At the PBE level, a film, in (110) orientation, of indium(III) arsenide (InAs) (about 11 Å thick) shows an ionization potential (IP) of 4.8 eV.
According to PBE, the LuScAlN3 (010) surface (space group Imm2) (6.8 Å film) has an ionization potential (IP) of 3.6 eV.
At the PBE level, the (001) surface of alpha-cristobalite SiO2 (space group P41212) (8.8 Å film) shows an ionization potential (IP) of 8.1 eV. In the lab, SiO2 (amorphous) shows an ionisation energy of 9.4 eV.
At the HSE06@PBE level, a 2D slab of ordered MoSe1.25S0.75 (space group Cm) (2 layers) (remark: doubtful) shows an ionization potential (IP) of 5.2 eV.
At the optB86b-vdW level, the rutile stannic oxide (001) surface (space group P42/mnm) (6.5 Å film) shows an ionization potential (IP) of 7.1 eV. Experimentally, SnO2 (P42/mnm) has an ionisation energy of 8.6 eV.
According to PBE, the Mg5CdO6 (100) surface (space group C2/m) (4.6 Å film) has an ionization potential (IP) of 3.8 eV.
According to rSCAN, a sheet of BP (space group P63/mmc) (1 layer) has an ionization potential (IP) of 5.3 eV.
According to PBEsol, the (100) surface of lautite (CuAsS) (space group Pnma) (5.6 Å film) has an ionization potential (IP) of 4.6 eV.
At the LDA level, the ordered CdSe0.5Te0.5 (11-20) surface (space group P3m1) (13.3 Å film) shows an ionization potential (IP) of 5.5 eV.
According to r2SCAN, the rock-salt strontia (001) surface (space group Fm-3m) (7.8 Å film) has an ionization potential (IP) of 3.7 eV.
According to PBE, the TiSiC2 (11-20) surface (space group R3m) (4.8 Å film) has an ionization potential (IP) of 3.9 eV.
According to PBE, the (11-20) surface of HgZnS2 (space group R3m) (7.9 Å film) has an ionization potential (IP) of 5.8 eV.
According to HSE06@PBE, a 2D slab of In3Ga3S2Se4 (space group Cm) (1 layer) (remark: doubtful) has an ionization potential (IP) of 6.4 eV.
According to PBE, the corundum-type indium(III) oxide (0001) surface (12.3 Å film) has an ionization potential (IP) of 6.2 eV. Experimentally, In2O3 (Ia-3) has an ionisation energy of 8.15 eV.
According to PBEsol, the AlBNP (11-20) surface (space group P3m1) (7.9 Å film) has an ionization potential (IP) of 5.2 eV.
At the optB88-vdW level, the zinc-blende Sn0.5Ge0.5 (110) surface (8.8 Å film, hydrogen-capped) shows an ionization potential (IP) of 4.8 eV.
At the HSE06 level, a film, in (11-20) orientation, of AlBAs2 (about 9 Å thick ({110} on the underlying cubic axes), with Sb for the outermost As) shows an ionization potential (IP) of 5.2 eV.
According to PBE, the ordered NbAs0.5P0.5 (010) surface (space group Imm2) (3.4 Å film) has an ionization potential (IP) of 4.9 eV.
At the PBE level, a film, in (110) orientation, of potassium chloride (KCl) (about 11 Å thick, with Ag for the outermost K) shows an ionization potential (IP) of 7.0 eV.
At the LDA level, the (11-20) surface of 15R-ZnS (space group R3m) (7.6 Å film) shows an ionization potential (IP) of 6.2 eV. In experiments on ZnS (phase not stated), the ionisation energy is 7.6 eV.
At the optB88-vdW level, a sheet of PAsO4 (space group Pnma) (2 layers) shows an ionization potential (IP) of 8.7 eV.
According to PBE, the (100) surface of InGa2Al2Sb5 (space group Imm2) (6.7 Å film) has an ionization potential (IP) of 4.8 eV.
According to PBEsol, the Ga3P2As (11-20) surface (space group P3m1) (5.8 Å film) has an ionization potential (IP) of 5.3 eV.
According to r2SCAN, a 2D slab of β-H2CdO2 (1 layer) has an ionization potential (IP) of 4.7 eV.
At the r2SCAN+D3(BJ)-ATM level, the Hg2ZnTeS2 (100) surface (space group Imm2) (8.6 Å film) shows an ionization potential (IP) of 5.7 eV.
At the r2SCAN+rVV10 level, a 2D slab of zirconium triselenide (ZrSe3) (space group P21/m) (1 layer) shows an ionization potential (IP) of 5.5 eV.
At the PBEsol level, the ordered Ge0.5Si0.5O2 (010) surface (space group Cmmm) (6.2 Å film) shows an ionization potential (IP) of 8.0 eV.
According to PBE+D3, the (100) surface of Ga3PAs2 (space group Imm2) (7.9 Å film) has an ionization potential (IP) of 5.0 eV.
At the PBE level, the (100) surface of HInO2 (space group Pmn21) (10.0 Å film) shows an ionization potential (IP) of 6.5 eV.
At the HSE06@PBE level, a 2D slab of Sn2GeSSe5 (space group Cm) (2 layers) (remark: doubtful) shows an ionization potential (IP) of 6.4 eV.
According to PBEsol, the (11-20) surface of InAlO3 (space group R3m) (9.7 Å film) has an ionization potential (IP) of 5.8 eV.
At the WC level, a 2D slab of magnesium metatitanate (MgTiO3) shows an ionization potential (IP) of 5.2 eV.